Computed values

optB88-vdW//rev-vdW-DF2 run on Ru(tmm)(CO)3 adsorbed on Ru(0001) precovered with 10.1 O per nm², 1.59 nm² cell, tmm: trimethylenemethane (remark: the same calculation in rev-vdW-DF2 missed its lab check on clean surfaces; an adsorbed state may be short-lived) finished: adsorption energy relative to that on the clean surface (positive = destabilized) = 1.77 eV
r2SCAN on r2SCAN+rVV10 geometries run on hydroxyl-covered monoclinic HfO2(-111) with OH densities of 2.3 nm⁻² (terminal) and 2.3 nm⁻² (bridging), surface Hf atom (bonded to 6 O, and to N of the adsorbate; 1.5 Å below the adsorbate-free surface's top heavy atom) beside intact adsorbed NEt3, surface concentration Γ = 0.76 nm⁻² finished: ground-state q_Bader(Hf) = 2.66 e, Bader atomic charge q(Hf) in the core-hole final state, hole charge counted = 2.76 e
HSE06 run on V_O–N complex near the a-Al2O3/a-InGa3Zn2O8 interface, z = 0.4 Å into amorphous Al2O3, with z = 0 at interface 2 (remark: one site in one model) finished: net spin polarization N↑ − N↓ in charge state 0 = 1 μ_B, nearest-neighbor distance of the N atom, to Al, charge state 0 = 1.851 Å, atomic charge of N in the intrinsic atomic orbital basis, charge state 0 = -0.74 e, largest atomic Hirshfeld spin population, on N, charge state 0 = 0.67 μ_B
r²SCAN run on O_i defect in amorphous In-Ga oxide, cation ratio In:Ga = 1:2, local structure when q = 0: peroxide unit, one O bound to Ga/In at 1.95/2.18 Å, the other to In/In at 2.14/2.15 Å (remark: a learned potential made the glass; not checked against measurements, and a related check on crystals missed; one site in one model; includes a lasting rearrangement of the glass) finished: E(0/2−) - E_VBM = 1.13 eV
r²SCAN run on unsaturated As bond with As, Ga and In back-bonds, one each, near the interface of Al2O3 on As-terminated In0.5Ga0.5As(001), 1.4 Å into the In0.5Ga0.5As from interface 2, the lower As-terminated (001) face of In0.5Ga0.5As against Al2O3, total charge 0, reaction: among the atoms of As• + HF, a step that breaks As-H and forms As-H (remark: one path at one site in one model; a more direct path may be much lower; more than one step, with one saddle converged; not checked against measurements) finished: forward reaction barrier = 1.99 eV
B2GP-PLYP-D3(BJ)//ωB97X-D3(BJ) run on the gas-phase dissociative electron attachment e⁻ + CoO2 → CoO + O⁻ (remark: not checked against measurements; a ground state's spin is unsure; spin-contaminated) finished: thermochemical threshold E_th(0 K) = 2.59 eV
transition-state theory on r2SCAN+rVV10 run on hydroxylated α-cristobalite SiO2(101) with 4.9 single silanols per nm², reaction O-Hf(C5H5)(OH)2* + H2O → O-Hf(OH)3* + CpH (co-reactant's ligand exchange; following O-H* + HfCp(NMe2)3 → O-Hf(C5H5)(NMe2)2* + HNMe2 and then O-Hf(C5H5)(NMe2)2* + H2O → O-Hf(C5H5)(NMe2)(OH)* + HNMe2 and then O-Hf(C5H5)(NMe2)(OH)* + H2O → O-Hf(C5H5)(OH)2* + HNMe2; the grafted Hf is bonded to one O of the surface), slab model with a 1.63 nm² lateral cell (remark: this method missed its lab check on barriers; a higher saddle may lie on the way) finished: log rate (base 10, s⁻¹ per free site) with the gas at 1 Torr as the initial state, at 100 °C = -3.6, log rate (base 10, s⁻¹ per free site) with the gas at 1 Torr as the initial state, at 200 °C = -2.3, log rate (base 10, s⁻¹ per free site) with the gas at 1 Torr as the initial state, at 300 °C = -1.5, log rate (base 10, s⁻¹ per free site) with the gas at 1 Torr as the initial state, at 400 °C = -0.9, log₁₀ of the first-order rate constant for reaction from the adsorbed state, in s⁻¹, at 100 °C = -2.0, log₁₀ of the first-order rate constant for reaction from the adsorbed state, in s⁻¹, at 200 °C = 1.2
ωB97M-V//PBE0-D3(BJ) run on gas-phase reaction Ir(MeCp)(chd) → Ir(chd) + MeCp, chd: 1,3-cyclohexadiene (remark: not checked against measurements) finished: reaction enthalpy Δ_rH at T = 298 K = 528.4 kJ mol⁻¹
RPBE//rev-vdW-DF2 run on the reaction SiBrN(CH3)2* → SiN(CH3)2* + Br* on Si-terminated C54-TiSi2(111) (remark: not checked against measurements) finished: reaction energy at infinite separation of the adsorbed species = 0.20 eV
rev-vdW-DF2//r2SCAN+rVV10 run on bare TiN(100) surface, reaction [C2H5O]* + HfCl4 → Cl* + [C2H5O]HfCl3 at a full inhibitor layer of ethanol (bound by EtOH → C2H5O* + ½ H2; 6.7 per nm²), 1.78 nm² of surface per supercell (remark: not checked against measurements) finished: ΔE_r for non-interacting reactants going to non-interacting products = 0.17 eV
transition-state theory on RPBE//r2SCAN+rVV10 run on Si(111), with one H on each top Si atom, etch step (*Si)SiF3 + HCl(g) → *SiH + SiClF3(g) (HCl breaking the last Si-Si back bond; once the site has reacted with 2 HF), 1.15 nm² cell (remark: r2SCAN+rVV10 missed its lab check on barriers; a higher saddle may lie on the way; other bonds change too) finished: lg(r/s⁻¹) per free surface site at 25 °C, starting from the gas at a pressure of 1 Torr = -31.0, lg(r/s⁻¹) per free surface site at 250 °C, starting from the gas at a pressure of 1 Torr = -16.3, lg(r/s⁻¹) per free surface site at 600 °C, starting from the gas at a pressure of 1 Torr = -8.3
HSE06+D3(BJ)//r2SCAN+rVV10 run on Co/1T-SnS2 monolayer (single adatom) (remark: the same calculation in r2SCAN+rVV10 missed its lab check on metal adatoms) finished: E_ad, free-atom reference (negative for exothermic adsorption) = -2.999 eV
r²SCAN run on layered hexagonal AlN (constrained planar) with 8.33% of the cations replaced by B in complete columns along the c axis, Al44B4N48 periodic cell, no epitaxial constraint, relaxed lattice (remark: not checked against measurements) finished: relative energy with respect to the wurtzite phase = 328.3 meV per formula unit
B2GP-PLYP-D3(BJ)//ωB97X-D3(BJ) run on the gas-phase dissociative electron attachment e⁻ + NbF5(C2H4) → NbF5⁻ + C2H4 (remark: not checked against measurements) finished: thermochemical threshold E_th(0 K) = -1.47 eV
optB88-vdW//rev-vdW-DF2 run on SiI3 transfer from adsorbed cyclo[CH(SiI3)CHCHCHCH] to the Si-terminated PtSi(011) surface (indexed with b < a < c) to leave adsorbed Cp (remark: not checked against measurements; a pose with a barely broken bond is lower) finished: reaction energy at infinite separation of the adsorbed species = -0.09 eV
transition-state theory on rev-vdW-DF2//r2SCAN+rVV10 run on hydroxylated (-111) surface of monoclinic ZrO2, with 4.5 bridging OH groups per nm², bis(ethylcyclopentadienyl)ruthenium adsorbed on a full inhibitor layer of ethanol (bound by EtOH + OH* → C2H5O* + H2O; 4.5 per nm²), 1.33 nm² of surface per supercell (remark: not checked against measurements; with estimated vibrations) finished: 150 °C rate constant for desorption as the intact molecule, as log10(k/s⁻¹) = 12.4
PBEsol run on Pca2₁ HfO2 with 6.25% Ti on the cation sites, (001) thin film under +2% epitaxial strain, equal biaxial, one Hf30Ti2O64 SQS supercell, single-domain, Cartesian 1 along the longest lattice vector of the polar cell, 3 along +P with fluorite as the zero of polarization (remark: not checked against measurements) finished: C11 = 211 GPa, C22 = 353 GPa, C33 = 349 GPa, C23 = 104 GPa, C13 = 58 GPa, C12 = 58 GPa
r²SCAN run on amorphous InGaZnO4 with a low mass density of 5.53 g cm⁻³, O atom (bonded to 2 In and 1 Ga at 1.83 to 2.13 Å) (the lower in coupling of 2 such), no defects, quench #6 (remark: such values missed their lab check; a learned potential made the glass; the sign means little, as η is near 1) finished: ¹⁷O quadrupole coupling constant (C_Q) = -4.46 MHz, EFG asymmetry parameter η = 0.97
PBE0-D3(BJ)/SMD//B3LYP-D4 run on NH3-induced splitting of Hf(OH)3-OHf(OH)3 (HfO2 model cluster) at its Hf–O bond under aqueous conditions, with 3 extra explicit water molecules and 1 M etchant, route where the new group first attaches to the metal (remark: this method missed its lab check; includes the metal's uptake of water; the metal may hold too few waters; forms with a further bridge, which can be much lower, were left out) finished: Gibbs energy change ΔG for forming the prereaction complex from the separated reactants at 25 °C = -56.5 kJ mol⁻¹, Gibbs free energy of the first transition state (Hf-N bond formation) relative to the separated reactants at 25 °C = -35.5 kJ mol⁻¹, relative Gibbs energy ΔG of the intermediate (bond uncleaved, incoming non-water group bound to the metal, 25 °C, separated reactants as zero) = -86.5 kJ mol⁻¹, Gibbs free energy change ΔG on going from the separated reactants to the second TS (Hf–O scission) at 25 °C = -26.4 kJ mol⁻¹, Gibbs free energy of the product complex relative to the separated reactants at 25 °C = -39.4 kJ mol⁻¹
DD-PBE0 on HSE06 geometries run on theta-alumina, point defect v_O, charge -1, spin 1/2, on the O site with 3 Al at a mean 1.79 Å, about Cs symmetry, nucleus: Al with 5 O at 1.89 to 2.07 Å, with the most spin finished: ²⁷Al C_Q = -6.29 MHz, Voronoi atomic spin population ρ = 0.281 electrons
HSE06 run on Heusler Pd2ZrAl, r2SCAN-relaxed structure (remark: the lattice has imaginary phonons at 295 K in one or more functionals) finished: average Fermi velocity = 5.62 ×10⁵ m/s
r²SCAN run on cubic gallium arsenide, Si_As–S_As complex, charge 0, Cs symmetry, atom: the defect's Si, with 4 Ga as neighbours finished: on-site force constant along the stiffest axis (all other atoms fixed) = 13.4 eV/Å², middle eigenvalue of the on-site force-constant matrix with all other atoms held fixed = 13.4 eV/Å², self-force constant along the softest principal axis with the rest of the lattice frozen = 12.1 eV/Å²
r2SCAN+rVV10//rev-vdW-DF2 run on H2O(ads) → OH(ads) + H(ads) on NiSi(111) with mixed Ni/Si termination (remark: not checked against measurements) finished: reaction energy at infinite separation of the adsorbed species = -1.52 eV
ωB97M-V//ωB97X-D3(BJ) run on gas-phase dissociation ZnCpMe → ZnCp + CH3 (remark: not checked against measurements) finished: bond cleavage energy at 0 K = 3.09 eV
ωB97X-D3(BJ) run on the reactant complex of the gas-phase ligand exchange RhCl(CO)2 + AlH3 → RhH(CO)2 + AlH2Cl, singlet finished: separation of the aluminum and chlorine atoms between which the reaction forms a bond = 4.29 Å, Mayer bond order (MBO) of the Al–Cl bond created during the reaction = 0.04
optB88-vdW//PBE0-D3(BJ) run on gas-phase reaction Al(iPr-amd)(CH3)2 → Al(CH3)3 + CH3CH(CH3)NCNCH(CH3)CH3, iPr-amd: N,N'-diisopropylacetamidinate (remark: not checked against measurements) finished: reaction enthalpy Δ_rH at T = 298 K = 252.4 kJ mol⁻¹
r²SCAN run on GaN with 8.33% cation-site La doping in the layered-hexagonal (h-BN-type) phase, layers held planar, pinned to the wurtzite polymorph's (0001) surface mesh, biaxial in-plane strain of +3%, cation disorder from a single Ga44La4N48 SQS (remark: not checked against measurements) finished: energy relative to the wurtzite film = 392.5 meV per formula unit
HSE06 on r2SCAN geometries run on extra In atom in porous organosilicate glass (SiCOH) with two methyl groups to three Si, total charge +2, E_F halfway between the band edges, sample mean over cells with the metal at each cell's lowest-energy site (remark: not checked against measurements; the glass is a bond-switching model) finished: solution energy relative to a free indium atom = 1.95 eV
r2SCAN + Boltzmann transport run on ScCo2Si2 (I4/mmm, no. 139) (remark: this method missed its lab check) finished: phonon-limited electrical resistivity along a at 295 K = 18.7 uOhm cm, phonon-limited electrical resistivity along c at 295 K = 9.01 uOhm cm, directionally averaged electron-phonon resistivity at 295 K = 13.8 uOhm cm
r2SCAN on r2SCAN+rVV10 geometries run on clean (0001) surface of β-Si3N4, intact adsorbed HfCl4, surface concentration Γ = 0.67 nm⁻² (remark: the surface is metastable, as it has a lower form; partly dissociated, with a bond stretched by over 18%) finished: adsorption-induced vacuum level shift ΔE_vac (relative to the surface without adsorbate) = 0.19 eV
PBEsol on r2SCAN+rVV10 geometries run on 8-formula-unit perovskite SrTiO3 cell containing 1 Zn and 2 Nb in place of Ti atoms, most stable configuration found, fully relaxed, P1 symmetry, pseudocubic a ≤ b ≤ c (remark: not checked against measurements; functionals give different space groups) finished: mean Z*_aa(Sr) = 2.53 e, average Sr Born charge Z* parallel to b = 2.53 e, mean Sr Born charge Z* parallel to the c axis = 2.63 e, mean Z*_aa(Zn) = 2.91 e, average Zn Born charge Z* parallel to b = 2.91 e, mean Zn Born charge Z* parallel to the c axis = 3.00 e
HSE06 run on oxygen vacancy near the a-SiO2/a-InGaZnO4 interface (model 2), mixed In/Si coordination (2 In, 1 Si), 0.5 Å inside a-InGaZnO4 from interface 2 (remark: one site in one model) finished: net spin polarization N↑ − N↓ in charge state +1 = 1 μ_B, d_min(Si-In) across the vacancy, q = +1 = 3.84 Å, largest atomic Hirshfeld spin population, on Si, charge state +1 = 0.57 μ_B